Q: What does r2SCAN give for Ni$_{\mathrm{Pt}}$ (site 1 of 5) in VPt$_{14}$Zn [P4/mmm, no. 123] (1/28 substitution)?
A: The ΔE$_{sub}$ is -0.38 eV.